Calculated properties

## Sr2GaGe [P21/m]
r2SCAN results
interband ε2 (0.5 eV): 3.0
interband ε2 (0.75 eV): 6.7
interband ε2 (1 eV): 7.3
interband ε2 (1.25 eV): 12
interband ε2 (1.5 eV): 12
interband ε2 (2 eV): 17

## Y2RuAuAl4 [Amm2]
r2SCAN results
interband ε2 (0.5 eV): 58
interband ε2 (0.75 eV): 40
interband ε2 (1 eV): 25
interband ε2 (1.25 eV): 20
interband ε2 (1.5 eV): 21
interband ε2 (2 eV): 19

## Hf3Mn2Ni [P4/mmm]
r2SCAN results
interband ε2 (0.5 eV): 33
interband ε2 (0.75 eV): 40
interband ε2 (1 eV): 40
interband ε2 (1.25 eV): 35
interband ε2 (1.5 eV): 28
interband ε2 (2 eV): 17

## MnAu7 [I4/mmm]
r2SCAN results
interband ε2 (0.5 eV): 43
interband ε2 (0.75 eV): 20
interband ε2 (1 eV): 22
interband ε2 (1.25 eV): 22
interband ε2 (1.5 eV): 12
interband ε2 (2 eV): 8.6

## MgRhCuGa [F-43m]
r2SCAN results
interband ε2 (0.5 eV): 41
interband ε2 (0.75 eV): 27
interband ε2 (1 eV): 8.5
interband ε2 (1.25 eV): 3.7
interband ε2 (1.5 eV): 3.6
interband ε2 (2 eV): 6.4

## Pt5AgP2 [Immm]
r2SCAN results
interband ε2 (3 eV): 12
interband ε2 (5 eV): 8.4

## Ba2FeInO6 [Fm-3m]
r2SCAN+U results
interband ε2 (0.5 eV): 1.7
interband ε2 (0.75 eV): 7.9
interband ε2 (1 eV): 16
interband ε2 (1.25 eV): 11
interband ε2 (1.5 eV): 5.2
interband ε2 (2 eV): 2.1

## HfNbMo2 [P4/mmm]
r2SCAN results
interband ε2 (3 eV): 19
interband ε2 (5 eV): 16

## Sc6InP2S3 [C2/m]
r2SCAN results
interband ε2 (0.5 eV): 33
interband ε2 (0.75 eV): 24
interband ε2 (1 eV): 19
interband ε2 (1.25 eV): 15
interband ε2 (1.5 eV): 15
interband ε2 (2 eV): 11

## Bi5Se8 [F-43m]
r2SCAN+rVV10 results
interband ε2 (0.5 eV): 14
interband ε2 (0.75 eV): 2.5
interband ε2 (1 eV): 7.2
interband ε2 (1.25 eV): 3.4
interband ε2 (1.5 eV): 1.0
interband ε2 (2 eV): 3.4

## CrTiN2 [R-3m]
r2SCAN results
interband ε2 (0.5 eV): 16
interband ε2 (0.75 eV): 9.8
interband ε2 (1 eV): 16
interband ε2 (1.25 eV): 14
interband ε2 (1.5 eV): 9.3
interband ε2 (2 eV): 8.6

## Pd5AgAs2 [Immm]
r2SCAN results
interband ε2 (3 eV): 9.8
interband ε2 (5 eV): 6.4

## Ta2VPtN [P4/mmm]
r2SCAN results
interband ε2 (3 eV): 16
interband ε2 (5 eV): 13

## RhIrZn2 [Fm-3m]
r2SCAN results
interband ε2 (3 eV): 12
interband ε2 (5 eV): 4.7

## Ca2Pt4Sn3Bi [P-4m2]
r2SCAN results
interband ε2 (3 eV): 7.1
interband ε2 (5 eV): 8.2

## Rh5Ir [Amm2]
r2SCAN results
interband ε2 (0.5 eV): 155
interband ε2 (0.75 eV): 95
interband ε2 (1 eV): 66
interband ε2 (1.25 eV): 51
interband ε2 (1.5 eV): 45
interband ε2 (2 eV): 40